wurtzite AlN, B_Al-Li_Al, charge -2, C1 symmetry, atom: the defect's B, with 4 N as neighbours by r2SCAN => largest eigenvalue of the on-site force-constant matrix (all other atoms held fixed) 21.8 eV/Å², second-largest eigenvalue of the single-atom Hessian (all other atoms frozen) 13.3 eV/Å², lowest eigenvalue of the single-atom Hessian (all other atoms frozen) 11.1 eV/Å²
2H-WSe2 (P63/mmc), O_Se-H_i, 2H polytype, at the measured lattice, charge +1, C3v symmetry, atom: the defect's H, with 1 O as neighbours by r2SCAN => largest eigenvalue of the on-site force-constant matrix (all other atoms held fixed) 45.8 eV/Å², second-largest eigenvalue of the single-atom Hessian (all other atoms frozen) 2.15 eV/Å², lowest eigenvalue of the single-atom Hessian (all other atoms frozen) 2.14 eV/Å², ΔZPE (H − D, harmonic approximation) 89 meV
bixbyite Y2O3, point defect Al_Y, charge -1, C1 but nearly C2 symmetry, atom: the defect's Al, with 4 O as neighbours by r2SCAN => largest eigenvalue of the on-site force-constant matrix (all other atoms held fixed) 19.2 eV/Å², second-largest eigenvalue of the single-atom Hessian (all other atoms frozen) 17.1 eV/Å², lowest eigenvalue of the single-atom Hessian (all other atoms frozen) 15.3 eV/Å²
zinc-blende AlAs, Si_Al-V_Al, charge 0, Cs symmetry, atom: the defect's Si, with 4 As as neighbours by r2SCAN (remark: the ground state's spin is unsure) => largest eigenvalue of the on-site force-constant matrix (all other atoms held fixed) 13.4 eV/Å², second-largest eigenvalue of the single-atom Hessian (all other atoms frozen) 11.1 eV/Å², lowest eigenvalue of the single-atom Hessian (all other atoms frozen) 11.1 eV/Å²
diamond-cubic Ge (Fd-3m), point defect Li_i, at the measured lattice, charge +1, Td symmetry, atom: the defect's Li, with 10 Ge as neighbours by r2SCAN => largest eigenvalue of the on-site force-constant matrix (all other atoms held fixed) 3.21 eV/Å², second-largest eigenvalue of the single-atom Hessian (all other atoms frozen) 3.18 eV/Å², lowest eigenvalue of the single-atom Hessian (all other atoms frozen) 3.11 eV/Å²
cubic In2O3, Al_In-N_O, charge 0, C1 symmetry, atom: the defect's N, with 1 Al, 3 In and 2 O as neighbours by r2SCAN => largest eigenvalue of the on-site force-constant matrix (all other atoms held fixed) 17.2 eV/Å², second-largest eigenvalue of the single-atom Hessian (all other atoms frozen) 10.0 eV/Å², lowest eigenvalue of the single-atom Hessian (all other atoms frozen) 7.50 eV/Å²
4H-SiC (P63mc), Be on Si's site next to interstitial F, 4H polytype, charge -1, C1 symmetry, atom: the defect's F, with 1 C and 1 Be as neighbours by r2SCAN => largest eigenvalue of the on-site force-constant matrix (all other atoms held fixed) 42.0 eV/Å², second-largest eigenvalue of the single-atom Hessian (all other atoms frozen) 5.21 eV/Å², lowest eigenvalue of the single-atom Hessian (all other atoms frozen) 1.34 eV/Å²
HfO2 (Pca21), C_O-V_O, charge -2, at a 4-fold site of O, C1 symmetry, atom: the defect's C, with 4 Hf as neighbours by r2SCAN => largest eigenvalue of the on-site force-constant matrix (all other atoms held fixed) 27.1 eV/Å², second-largest eigenvalue of the single-atom Hessian (all other atoms frozen) 22.2 eV/Å², lowest eigenvalue of the single-atom Hessian (all other atoms frozen) 18.1 eV/Å²